bare (110)-oriented molybdenum surface, ordered monolayer of the phosphonic acid C4H11O3P (R-PO(OH)2 → RPO3H* + ½ H2, R = butyl), 3.58 molecules per nm², 1 per cell; rev-vdW-DF2 (remark: this kind of calculation missed its lab check); d_SAM (top uncoated-surface atom to top adsorbate atom, excl. H): 6.8 angstrom
(-111) face of bare monoclinic HfO2, ordered monolayer of the thiol C10H5F17S (R-SH → RS* + H*, R = 1H,1H,2H,2H-perfluorodecyl, H* on a surface anion), 3.44 molecules per nm², 3 per cell; rev-vdW-DF2 (remark: this kind of calculation missed its lab check; protons moved, so the layer isn't quite the equation's product); d_SAM (top uncoated-surface atom to top adsorbate atom, excl. H): 12.8 angstrom
bare W(110), ordered monolayer of the amine C8H19N (R-NH2 → RNH2*, R = octyl), 4.72 molecules per nm², 1 per cell; rev-vdW-DF2 (remark: this kind of calculation missed its lab check); d_SAM (top uncoated-surface atom to top adsorbate atom, excl. H): 11.1 angstrom
bare (111)-oriented copper surface, ordered monolayer of the alkyne C10H18 (R-C≡CH → RCC* + ½ H2, R = octyl), 5.21 molecules per nm², 2 per cell; rev-vdW-DF2 (remark: this kind of calculation missed its lab check); d_SAM (top uncoated-surface atom to top adsorbate atom, excl. H): 11.0 angstrom